First-principles data

[r2SCAN+U+rVV10] Fe₂(C₂O₄)(HPO₄)₂·2H₂O (P-1): vib. free energy (50 K) = 148 meV per atom, vib. free energy (100 K) = 147 meV per atom, vib. free energy (200 K) = 141 meV per atom, vib. free energy (298 K) = 130 meV per atom, vib. free energy (600 K) = 69 meV per atom, vib. free energy (1000 K) = -57 meV per atom
[DFT-r2SCAN] ZnRaAsF (P4/nmm): vib. free energy (50 K) = 25 meV per atom, vib. free energy (100 K) = 19 meV per atom, vib. free energy (200 K) = -4 meV per atom, vib. free energy (298 K) = -39 meV per atom, vib. free energy (600 K) = -190 meV per atom, vib. free energy (1000 K) = -449 meV per atom
[DFT-r2SCAN] defect chalcopyrite cobalt thiogallate: vib. free energy (50 K) = 43 meV per atom, vib. free energy (100 K) = 40 meV per atom, vib. free energy (200 K) = 26 meV per atom, vib. free energy (298 K) = 2 meV per atom, vib. free energy (600 K) = -112 meV per atom, vib. free energy (1000 K) = -321 meV per atom
[r2SCAN+rVV10] Ba₄OBr₆ (P6₃mc): vib. free energy (50 K) = 19 meV per atom, vib. free energy (100 K) = 11 meV per atom, vib. free energy (200 K) = -19 meV per atom, vib. free energy (298 K) = -61 meV per atom, vib. free energy (600 K) = -234 meV per atom, vib. free energy (1000 K) = -522 meV per atom
[DFT-r2SCAN] NbBa₂Li₃N₄ (C2/c): vib. free energy (50 K) = 60 meV per atom, vib. free energy (100 K) = 57 meV per atom, vib. free energy (200 K) = 45 meV per atom, vib. free energy (298 K) = 24 meV per atom, vib. free energy (600 K) = -76 meV per atom, vib. free energy (1000 K) = -264 meV per atom
[r2SCAN+U] UMoO5 (Pcca): vib. free energy (50 K) = 63 meV per atom, vib. free energy (100 K) = 62 meV per atom, vib. free energy (200 K) = 52 meV per atom, vib. free energy (298 K) = 33 meV per atom, vib. free energy (600 K) = -59 meV per atom, vib. free energy (1000 K) = -236 meV per atom
[r2SCAN+U] CrIn₂F₆ (P-1): vib. free energy (50 K) = 44 meV per atom, vib. free energy (100 K) = 41 meV per atom, vib. free energy (200 K) = 26 meV per atom, vib. free energy (298 K) = 1 meV per atom, vib. free energy (600 K) = -115 meV per atom, vib. free energy (1000 K) = -326 meV per atom
[DFT-r2SCAN] Zn(NO₃)₂ (zinc(II) nitrate) (R-3): vib. free energy (50 K) = 104 meV per atom, vib. free energy (100 K) = 102 meV per atom, vib. free energy (200 K) = 92 meV per atom, vib. free energy (298 K) = 76 meV per atom, vib. free energy (600 K) = -3 meV per atom, vib. free energy (1000 K) = -157 meV per atom
[DFT-r2SCAN] ErAu2In (Fm-3m): vib. free energy (50 K) = 12 meV per atom, vib. free energy (100 K) = 2 meV per atom, vib. free energy (200 K) = -34 meV per atom, vib. free energy (298 K) = -81 meV per atom, vib. free energy (600 K) = -273 meV per atom, vib. free energy (1000 K) = -588 meV per atom
[DFT-r2SCAN] Ca₅P₃O₁₂Br (P6₃/m): vib. free energy (50 K) = 79 meV per atom, vib. free energy (100 K) = 77 meV per atom, vib. free energy (200 K) = 68 meV per atom, vib. free energy (298 K) = 51 meV per atom, vib. free energy (600 K) = -34 meV per atom, vib. free energy (1000 K) = -199 meV per atom
[r2SCAN+U] Tb2NiMnO6 (P21/c): vib. free energy (50 K) = 65 meV per atom, vib. free energy (100 K) = 63 meV per atom, vib. free energy (200 K) = 55 meV per atom, vib. free energy (298 K) = 39 meV per atom, vib. free energy (600 K) = -47 meV per atom, vib. free energy (1000 K) = -216 meV per atom
[DFT-r2SCAN] TiIrZnAl (F-43m): vib. free energy (50 K) = 37 meV per atom, vib. free energy (100 K) = 34 meV per atom, vib. free energy (200 K) = 17 meV per atom, vib. free energy (298 K) = -10 meV per atom, vib. free energy (600 K) = -134 meV per atom, vib. free energy (1000 K) = -357 meV per atom
[DFT-r2SCAN] Ca2Sn (Pnma): vib. free energy (50 K) = 23 meV per atom, vib. free energy (100 K) = 18 meV per atom, vib. free energy (200 K) = -7 meV per atom, vib. free energy (298 K) = -42 meV per atom, vib. free energy (600 K) = -196 meV per atom, vib. free energy (1000 K) = -459 meV per atom
[r2SCAN+U] Ba₂FeB₂O₆ (P-1): vib. free energy (50 K) = 82 meV per atom, vib. free energy (100 K) = 79 meV per atom, vib. free energy (200 K) = 68 meV per atom, vib. free energy (298 K) = 50 meV per atom, vib. free energy (600 K) = -39 meV per atom, vib. free energy (1000 K) = -209 meV per atom
[r2SCAN+U] V₂Si₄O₁₁ (P-1): vib. free energy (50 K) = 95 meV per atom, vib. free energy (100 K) = 94 meV per atom, vib. free energy (200 K) = 88 meV per atom, vib. free energy (298 K) = 76 meV per atom, vib. free energy (600 K) = 9 meV per atom, vib. free energy (1000 K) = -131 meV per atom
[r2SCAN+rVV10] SnCdAsP (Cc): vib. free energy (50 K) = 31 meV per atom, vib. free energy (100 K) = 26 meV per atom, vib. free energy (200 K) = 4 meV per atom, vib. free energy (298 K) = -29 meV per atom, vib. free energy (600 K) = -171 meV per atom, vib. free energy (1000 K) = -418 meV per atom